DFT results

We ran DFT-HSE06 on a regular Hf atom (as a self-trapping site) near the interface of La-doped HfO2/SiO2 on Si(001) (0.7 Å into the amorphous HfO2 from interface 2, the first interface of SiO2 with HfO2, at a site bonded to 5 O, Fermi level at the VBM of Si) (remark: one site in one model; not checked against measurements) and found that its formation energy relative to the as-built neutral site at charge 0 is 0.00 eV.

When an In atom (neighbours O at 2.04, 2.12, 2.15 and 2.30 Å; H at 1.81 Å; nearest metal Ga at 3.25 Å; 1.81 Å from the defect) at interstitial H (charge -1; as H on metal; nearest metals In at 1.8 Å, In at 1.9 Å, Ga at 2.6 Å, Ga at 3.0 Å and Ga at 3.1 Å) in amorphous In-Ga oxide (In:Ga = 1:2) is calculated with HSE06 ΔSCF on r²SCAN geometries (remark: not checked against measurements; a learned potential made the glass; usually not the lowest form at this charge; includes a lasting rearrangement of the glass; without the cell's charged background, about 0.2 eV higher per unit of positive charge), the In 3d core-level shift (CLS) from the mean In binding energy in the pristine film is 0.09 eV.